DFT results

RPBE//rev-vdW-DF2 run on *SiHCl2 → *SiCl2 + *H on C54-TiSi2(111) (Si-terminated) finished: activation energy (E_a) relative to the adsorbed reactant state = 0.23 eV
optB88-vdW//rev-vdW-DF2 run on detachment of C2H5 from surface-bound Ru(C2H5), with both C2H5 and Ru staying adsorbed, on Ru(10-11) (remark: the same calculation in rev-vdW-DF2 missed its lab check; an earlier saddle may be higher) finished: activation energy (E_a) relative to the adsorbed reactant state = 0.55 eV
rev-vdW-DF2 run on decomposition of surface-bound HCOOH to surface-bound CHOH and oxygen adatom on Mo(110) (remark: this method missed its lab check) finished: activation energy (E_a) relative to the adsorbed reactant state = 0.38 eV, apparent activation energy relative to the gas-phase reactant = -1.31 eV
optB88-vdW//rev-vdW-DF2 run on *SiI4 → *SiI3 + *I on CoSi2(111) (Si-terminated) (remark: the same calculation in rev-vdW-DF2 missed its lab check) finished: activation energy (E_a) relative to the adsorbed reactant state = 0.24 eV, apparent activation energy relative to the gas-phase reactant = -0.62 eV
r2SCAN+rVV10//rev-vdW-DF2 run on *H2O → *OH + *H on Mo5Si3(110) (Si-terminated) (remark: the same calculation in rev-vdW-DF2 missed its lab check) finished: activation energy (E_a) relative to the adsorbed reactant state = 0.60 eV, apparent activation energy relative to the gas-phase reactant = 0.05 eV
optB88-vdW//rev-vdW-DF2 run on the reaction TiNCl2* → TiCl2* + N* on N/Ti-terminated TiN(100) (remark: the same calculation in rev-vdW-DF2 missed its lab check) finished: activation energy (E_a) relative to the adsorbed reactant state = 2.93 eV
RPBE//rev-vdW-DF2 run on Al(N(CH3)2)(CH3)* decomposition to Al(N(CH3)2)* and CH3* on aluminum-terminated Al3Ta(110) finished: activation energy (E_a) relative to the adsorbed reactant state = 1.10 eV
RPBE//rev-vdW-DF2 run on the reaction Mo(CO)5* → Mo(CO)4* + CO* on Si-terminated Mo3Si(110) (remark: a bond is so stretched that an adsorbate may be little more than its pieces; the saddle is mainly another motion than the bond's breaking) finished: activation energy (E_a) relative to the adsorbed reactant state = 0.05 eV
r2SCAN+rVV10//rev-vdW-DF2 run on decomposition of surface-bound CFO to surface-bound CF and oxygen adatom on Rh(211) (remark: the same calculation in rev-vdW-DF2 missed its lab check; the slab's lower magnetic state isn't used) finished: activation energy (E_a) relative to the adsorbed reactant state = 1.17 eV
RPBE//rev-vdW-DF2 run on reaction Ir(EtCp)(cod)* → Ir(cyclo[C(CHCH3)CHCHCHCH])(cod)* + H* on Ir(111) precovered with 3.7 NH per nm², 1.61 nm² cell, cod: 1,5-cyclooctadiene (remark: the search may have missed a lower arrangement of the layer; the reactant is unbound in this method, so this means little) finished: activation energy (E_a) relative to the adsorbed reactant state = 1.51 eV
optB88-vdW//rev-vdW-DF2 run on reaction Al(CH3CH(CH2)CH3)* → Al* + CH3CH(CH2)CH3* on Al/Ni-terminated NiAl(110) (remark: the same calculation in rev-vdW-DF2 missed its lab check; the saddle has no imaginary mode on a rigid slab) finished: activation energy (E_a) relative to the adsorbed reactant state = 1.51 eV
RPBE//rev-vdW-DF2 run on surface reaction TiF_ad → Ti_ad + F_ad on the Al termination of γ-TiAl(110) (remark: may include the slab's own magnetism) finished: activation energy (E_a) relative to the adsorbed reactant state = 1.14 eV
RPBE//rev-vdW-DF2 run on splitting of adsorbed SiH2CH3 into adsorbed SiHCH3 and one hydrogen adatom on the silicon-terminated (210) face of TiSi (axis lengths b < c < a) finished: activation energy (E_a) relative to the adsorbed reactant state = 0.28 eV
rev-vdW-DF2 run on elementary step SiClOCH(CH2N(CH3)2)(CH3)* → dmap* + SiCl* on NiSi(111) with Ni/Si termination, dmap: 1-dimethylamino-2-propoxide (remark: this method missed its lab check; the saddle has no imaginary mode on a rigid slab; the barrier may be too low, as DFT didn't follow the whole path) finished: activation energy (E_a) relative to the adsorbed reactant state = 0.24 eV
RPBE//rev-vdW-DF2 run on surface reaction Nb(N(CH3)2)4(ads) → Nb(N(CH3)2)3(ads) + N(CH3)2(ads) on NbSi2(10-12) with Si termination finished: activation energy (E_a) relative to the adsorbed reactant state = 0.43 eV
optB88-vdW//rev-vdW-DF2 run on the reaction CO* → C* + O* on Si-terminated TaSi2(10-12) (remark: the same calculation in rev-vdW-DF2 missed its lab check) finished: activation energy (E_a) relative to the adsorbed reactant state = 1.01 eV, apparent activation energy relative to the gas-phase reactant = -0.37 eV
RPBE//rev-vdW-DF2 run on decomposition of adsorbed Ta(NH2)Br2 to adsorbed Ta(NH)Br2 and adsorbed H on the nitrogen-terminated (10-11) face of ε-TaN finished: activation energy (E_a) relative to the adsorbed reactant state = 1.13 eV
r2SCAN+rVV10//rev-vdW-DF2 run on decomposition of surface-bound CCHCH2O to surface-bound CCHCHO and hydrogen adatom on Co(0001) (remark: the same calculation in rev-vdW-DF2 missed its lab check) finished: activation energy (E_a) relative to the adsorbed reactant state = 0.86 eV
optB88-vdW//rev-vdW-DF2 run on reaction cyclo[C(CH2CH3)CH2CH2CHCH]* → EtCpH* + H* on Ni(111), EtCpH: 1-ethylcyclopentadiene (remark: the same calculation in rev-vdW-DF2 missed its lab check) finished: activation energy (E_a) relative to the adsorbed reactant state = 0.44 eV
optB88-vdW//rev-vdW-DF2 run on CCN* dissociation into CN* and C* on the Al/Sc-terminated Al3Sc(111) surface (remark: the same calculation in rev-vdW-DF2 missed its lab check) finished: activation energy (E_a) relative to the adsorbed reactant state = 1.46 eV
optB88-vdW//rev-vdW-DF2 run on *Al(CH3CH(CH2)CH3)3F → *Al(CH3CH(CH2)CH3)2F + *CH3CH(CH2)CH3 on RhAl(110) (Al/Rh termination) (remark: the same calculation in rev-vdW-DF2 missed its lab check) finished: activation energy (E_a) relative to the adsorbed reactant state = 0.73 eV